Lu<sub>2</sub>MnAl (Pbcm)
functional: PBE
unit-cell edge length a: 5.755 angstrom
b-axis length: 11.13 angstrom
c: 5.362 angstrom